Relaxed structures from a DFT study of the aqueous oxidation of the Si-Ge bond of SiH2(GeH3)-GeH3 (a cluster model of SiGe) by HO2⁻; 6 further explicit waters, multistep oxidation

They can include metastable forms and fragments. Learned potentials proposed many of the starting structures.

The reactants' complex (2 Ge, 21 H, 8 O and 1 Si atoms, charge -1, singlet), relaxed in B3LYP-D4 in a continuum of water:
32
pbc="F F F"
Ge 0.827 -2.434 2.159
Si 2.264 -1.405 0.551
Ge 3.254 0.558 1.49
O -1.343 -0.968 -0.661
O -2.807 -0.916 -0.65
O -3.068 1.523 -2.028
O -0.59 0.982 0.807
O -0.743 -3.432 -1.354
O -0.531 0.549 -2.71
O 0.979 2.272 -1.022
O -2.435 2.911 0.308
H 0.13 -3.695 1.605
H 1.656 -2.861 3.391
H -0.259 -1.452 2.64
H 1.522 -1.062 -0.687
H 3.344 -2.362 0.182
H 2.218 1.373 2.29
H 3.833 1.475 0.39
H 4.402 0.176 2.448
H -2.876 2.1 -1.252
H -2.18 1.324 -2.406
H -0.417 -3.851 -0.544
H -0.347 0.669 1.69
H -0.891 0.155 0.27
H -2.998 -0.077 -1.135
H -0.974 -2.492 -1.072
H -0.802 -0.085 -1.981
H 0.072 1.175 -2.254
H 1.918 2.052 -0.933
H 0.535 1.819 -0.263
H -1.943 3.731 0.152
H -1.75 2.248 0.579

The products' complex (2 Ge, 21 H, 8 O and 1 Si atoms, charge -1, singlet), relaxed in B3LYP-D4 in a continuum of water:
32
pbc="F F F"
Ge -1.573 0.861 3.536
Si -2.472 0.632 1.32
Ge 0.58 3.11 -0.253
O 0.627 1.324 -0.594
O -1.393 -0.018 0.313
O 2.302 -1.743 -2.291
O 0.328 -3.355 -1.077
O 0.327 0.089 -3.051
O 0.375 -1.805 1.242
O -1.67 -1.492 -1.89
O 2.574 -0.363 0.146
H -2.503 1.659 4.486
H -1.321 -0.505 4.22
H -0.213 1.6 3.531
H -3.726 -0.178 1.432
H -2.912 1.999 0.892
H 2.024 3.582 -0.468
H -0.393 3.761 -1.253
H 0.107 3.299 1.198
H -0.184 0.832 -0.22
H 1.65 -1.109 -2.674
H 2.562 -1.309 -1.449
H 0.333 -2.906 -0.197
H 1.053 -2.897 -1.562
H -0.435 -0.473 -2.77
H 0.484 0.649 -2.254
H 1.225 -1.363 1.039
H -0.31 -1.145 0.938
H -1.067 -2.238 -1.678
H -1.649 -0.934 -1.06
H 1.933 0.361 -0.096
H 3.339 0.076 0.544

An intermediate (2 Ge, 21 H, 8 O and 1 Si atoms, charge -1, singlet), relaxed in B3LYP-D4 in a continuum of water:
32
pbc="F F F"
Ge 0.333 -1.321 2.841
Si 1.529 -1.328 0.763
Ge 3.562 -2.423 1.835
O 0.188 -0.361 -0.169
O -1.052 -1.115 -0.274
O 0.659 0.804 -2.57
O -0.41 2.071 0.925
O -1.727 -0.671 -2.958
O -3.068 1.64 -2.024
O -0.686 3.088 -1.681
O -2.855 0.726 0.591
H 0.17 -2.76 3.391
H 1.145 -0.554 3.916
H -1.08 -0.686 2.827
H 1.34 -2.497 -0.142
H 2.365 -0.152 0.364
H 3.372 -3.815 2.535
H 4.31 -1.605 2.946
H 4.734 -2.733 0.835
H -2.171 1.336 0.936
H 0.579 0.341 -1.692
H 1.591 0.731 -2.824
H 0.184 2.297 1.655
H -0.107 1.188 0.589
H -1.549 -0.967 -2.036
H -0.903 -0.193 -3.178
H -2.287 2.237 -1.947
H -2.694 0.828 -2.434
H -0.133 2.39 -2.1
H -0.57 2.911 -0.722
H -1.723 -0.487 0.114
H -3.045 1.078 -0.313
